WC run on tetragonal LiZn4PBi2 (#123) finished: heat of formation = 0.16 eV per atom